{"compound": "ordered Hf0.5Zr0.5O2", "space_group": "P-1", "system": "substitutional S impurity at the O site (SO), an ordered alloy, on the 2i site with 1 Hf + 2 Zr + 1 O neighbours at a mean 2.20 Å, in the growth that favours it most, with chemical potentials relative to the elements of -0.11 eV for S and -2.95 eV for O", "method": "r2SCAN with HSE06 band edges", "remark": "not checked against measurements", "E_form at the VBM (q = +3) [eV]": -2.76, "E_form at the VBM (q = +2) [eV]": -1.73, "E_form at the VBM (q = +1) [eV]": 0.63, "E_form at the VBM (q = 0) [eV]": 2.23, "energy of defect formation with the Fermi level at the gap centre [eV]": 2.23}
{"compound": "intermediate of the gas-phase ligand exchange Ni(acac)2 + AlH3 → NiH(acac) + AlH2(acac)", "system": "triplet, with both the old and the new bonds; acac: acetylacetonate", "method": "ωB97M-V//ωB97X-D3(BJ)", "remark": "not checked against measurements; a ground state's spin is unsure", "enthalpy minus the summed enthalpies of the isolated reactants, all at 298 K [kJ/mol]": -152.2}
{"compound": "HF-adsorbed β-Ga2O3(010) (rearranged, initially clean, 7.3 molecules/nm²)", "system": "1.37 nm² cell", "method": "RPBE//r2SCAN+rVV10", "remark": "a rebuilt layer, which a real surface needn't reach", "vacuum level offset between the modified and unmodified surfaces (modified minus unmodified), referenced to the bulk-like region of the slab [eV]": 0.21}
{"compound": "gaseous Fe(C2H4)(CO)4", "system": "name: tetracarbonyl(ethylene)iron", "method": "r2SCAN-D4//ωB97X-D3(BJ)", "remark": "not checked against measurements", "E(neutral) − E(anion) at the optimised anion geometry (weakly bound fragments) [eV]": 3.20}
{"compound": "LuPtSn", "space_group": "P-62m", "system": "r2SCAN structure", "method": "HSE06", "Sharvin conductance per unit area through the (0001) plane [×10¹⁵ S/m²]": 0.402, "Sharvin conductance per unit area through the (10-10) plane [×10¹⁵ S/m²]": 0.182, "Sharvin conductance per unit area through the (11-20) plane [×10¹⁵ S/m²]": 0.176, "Sharvin conductance per unit area through the (10-11) plane [×10¹⁵ S/m²]": 0.375}
{"compound": "InGaZnO4", "space_group": "P2/m", "system": "substitutional Si impurity at the Ga site next to a missing Ga atom (SiGa–VGa), with its cations ordered, in its lowest form at each charge", "method": "r2SCAN", "remark": "not checked against measurements", "V_rel (q = -2, EF = VBM) [Å^3]": -0.2, "relaxation volume (charge state -2, electron reservoir at the CBM) [Å^3]": -6.5, "change in formation energy per unit tensile biaxial strain in the (001) plane for charge state -2 with the Fermi level at the valence band maximum [meV/%]": -105, "rate of change of formation energy with axial tensile strain, stress applied along [100] only, charge -2, electron chemical potential at the valence band maximum [meV/%]": 16}
{"compound": "AlN", "space_group": "P63mc", "system": "Tl substituting for Al at the I1 intrinsic stacking fault on (0001), charge 0", "method": "r2SCAN", "remark": "not checked against measurements", "E_seg at the site nearest the fault plane, negative for binding [eV]": -0.129, "segregation energy at the lowest-energy site near the fault (negative = bound) [eV]": -0.202, "Δγ per 1% of sites (dilute random solution estimate) [mJ/m²]": -3.4}
{"compound": "monoclinic ZrO2", "space_group": "P21/c", "system": "Pt on Zr's site, in its lowest form at each charge", "method": "DD-r2SCAN", "remark": "not checked against measurements", "(+1/0) thermodynamic transition level above the valence band edge [eV]": 1.21, "dε(+1/0)/dP, referenced to the VBM [meV/GPa]": -8, "pressure coefficient of EC − ε(+1/0) [meV/GPa]": 10}
{"compound": "amorphous phase of In-Ga-Zn-O with 3:1:2 cation stoichiometry", "system": "In atom (bonded to 6 O; 3.41 Å from the defect) at an O vacancy (charge 0; the missing O was bonded to 3 In and 1 Zn; nearest metals Zn at 1.5 Å, In at 2.0 Å, In at 2.4 Å, In at 2.7 Å and In at 3.4 Å)", "method": "LAK on r2SCAN geometries", "remark": "such values missed their lab check, which had only other elements; a learned potential made the glass; includes a lasting rearrangement of the glass", "¹¹⁵In quadrupolar coupling constant C_Q [MHz]": 163}
{"compound": "bare Ta(110) surface", "system": "ordered monolayer of the carboxylic acid C19H38O2 (R-COOH → RCOO* + ½ H2, R = octadecyl), 5.21 molecules per nm², 2 per cell", "method": "optB88-vdW on rev-vdW-DF2 geometries", "remark": "not checked against measurements; noisy by about 0.05 eV", "work function Φ of the uncoated substrate [eV]": 4.99}
{"compound": "gas-phase dissociative electron attachment e⁻ + GeMe3Cl → GeMe3⁻ + Cl", "method": "PBE0-D3(BJ)//ωB97X-D3(BJ)", "remark": "not checked against measurements", "thermodynamic threshold (T = 0 K) [eV]": 3.35}
{"compound": "interstitial O in non-crystalline In-Zn oxide of metal ratio In:Zn = 1:5", "system": "at a site where it rests at charge 0 as a peroxide ion, with O bonded to In at 2.19 Å, Zn at 2.32 Å, and O bonded to Zn at 1.99 Å, Zn at 2.02 Å, In at 2.34 Å, Fermi level at the conduction band minimum, against ½O2", "method": "HISS", "remark": "a learned potential made the glass; not checked against measurements, and a related check on crystals missed; one site in one model; includes a lasting rearrangement of the glass", "energy required to form the defect in charge state 0 [eV]": 0.88}
{"compound": "clean Mo(110) surface", "system": "C atom (bonded to H and 2 C; one of 2 alike) of intact adsorbed RuCp2, coverage 0.89 per nm²", "method": "r2SCAN ΔSCF on r2SCAN+rVV10 geometries", "remark": "its lab check passed, but had no case like this; partly dissociated, with a bond stretched by over 18%", "C 1s BE (vs. EF, one-point calibration to experiment) [eV]": 283.93}
{"compound": "amorphous phase of In-Ga-Zn-O with 2:1:2 cation stoichiometry", "system": "O atom (bonded to 1 In, 1 Ga and 1 Zn; 2.74 Å from the defect) at interstitial H (charge +1; as a hydroxyl; nearest metals Ga at 2.3 Å, Zn at 2.4 Å, Ga at 2.5 Å, Ga at 2.9 Å and In at 3.3 Å)", "method": "r2SCAN", "remark": "not checked against measurements; a learned potential made the glass; includes a lasting rearrangement of the glass; without the cell's charged background, about 0.2 eV higher per unit of positive charge; with the core hole its sign may differ", "O 1s BE shift (initial state only) vs. mean O BE of the defect-free film [eV]": -0.10, "initial-state contribution to the O 1s binding energy shift, referenced to the same atom with no defect present [eV]": -0.01}
{"compound": "AlAs", "system": "substitutional vanadium impurity at the Al site, neutral, 2 unpaired electrons, 1e20 defects/cm³", "method": "r2SCAN + T-matrix and Boltzmann transport", "remark": "this method missed its lab check; leaves out scattering by the defect's spin or reorientation", "phonon thermal conductivity at 200 K [W m⁻¹ K⁻¹]": 81.4, "phonon thermal conductivity at 400 K [W m⁻¹ K⁻¹]": 44.1, "phonon thermal conductivity at 600 K [W m⁻¹ K⁻¹]": 29.9}
{"compound": "Na + Ir system (two neutral atoms in free space)", "system": "lowest electronic state found", "method": "scalar-relativistic r2SCAN", "E_HOMO at R = 0.6 Å [eV]": -5.54, "E_HOMO at R = 0.7 Å [eV]": -4.90, "E_HOMO at R = 0.8 Å [eV]": -4.74, "E_HOMO at R = 0.9 Å [eV]": -3.57, "E_HOMO at R = 1 Å [eV]": -2.85, "E_HOMO at R = 1.1 Å [eV]": -3.61}